Within HSE06 hybrid DFT, MgSn2GeO4 (I4mm) (remark: doubtful: it includes the strain energy of another functional's geometry) is found to have an E$_{mix}$ (ref. MgSn$_{3}$O$_{4}$ and MgGe$_{3}$O$_{4}$, both I4mm) of 9.837 meV per atom.